First-principles data

With DFT (r2SCAN), we obtain for ReRuOsB<sub>6</sub> [P-3m1] a density of 11.15 g/cm³, an energy above competing phases of 6 meV/atom, a cohesive energy of 6.92 eV/atom and a states at Fermi level of 0.21 per eV per atom. With r2SCAN+rVV10, we obtain for U8VMo2Tc [Imm2] a density of 17.81 g/cm³, an energy above competing phases of 43 meV/atom, a cohesive energy of 6.00 eV/atom and a states at Fermi level of 1.30 per eV per atom.